Simulation summary

When tetragonal Eu2Sc2Ge2O (I4/mmm) is calculated with r2SCAN, the Sc–O nearest-neighbor distance is 2.18 Å, the Eu–O nearest-neighbor distance is 2.72 Å and the Sc–Ge nearest-neighbor distance is 2.92 Å.

When PmPuBr5 (P21/m) is calculated with r2SCAN+rVV10, the hole effective mass along the b axis is 4.3 m_e, the m_h* (⊥ bc plane) is 13 m_e and the m_h* (∥ c) is 28 m_e.

When tetragonal Zr2IrGa8 (P4/mmm) is calculated with r2SCAN, the heat of formation is -0.50 eV/atom.

We ran r2SCAN on Ba2InO3F (P4/nmm) and found that its shear modulus is 38.1 GPa, its modulus of elasticity is 100 GPa, its Poisson's ratio σ is 0.32, its density is 6.24 g/cc, its bulk modulus B is 90.2 GPa and its universal anisotropic index is 0.20.

When tetragonal K6FeBr8 (I4/mmm) is calculated with HSE06, the calculated smallest direct band-gap energy E_g,dir is 3.85 eV.

We ran r2SCAN on Cu2AgAu8 (Cmmm) and found that its imaginary part of the interband dielectric function at 3 eV is 7.9 and its imaginary part of the interband dielectric function at 5 eV is 4.4.

We ran r2SCAN+rVV10 on orthorhombic CsAgUSe3 (Cmcm) and found that its modulus of the U atomic spin moment with SO coupling is 1.89 μB and its total spin mag. moment incl. SO coupling is 1.91 μB per formula unit.

We ran r2SCAN on monoclinic KReF5 (C2/c) and found that its EFG V_zz (K) is -1.15 ×10²¹ V/m², its electric field gradient asymmetry η at the potassium nucleus is 0.16, its K NQCC (absolute value) is 1.68 MHz, its highest zero-field quadrupole resonance frequency of the K nuclei is 0.845 MHz, its EFG V_zz (Re) is 40.0 ×10²¹ V/m² and its electric field gradient asymmetry η at the rhenium nucleus is 0.29.

We ran r2SCAN+rVV10 on orthorhombic Pb5PoS4 (Immm) and found that its V/N is 28.3 Å3/atom.

We ran r2SCAN on monoclinic FrAsBrF3 (C2/m) and found that its V/N is 24.7 Å3/atom.

We ran r2SCAN on rhombohedral K3Be2F8 (R-3m) and found that its heat of formation is -3.05 eV/atom.

We ran r2SCAN on Mg3Pt2Sn (Pmc21) and found that its width of the hyperbolic frequency range is 0.00 eV and its mean imaginary dielectric constant ε₂ due to interband transitions at wavelengths of 800 to 2500 nm is 54.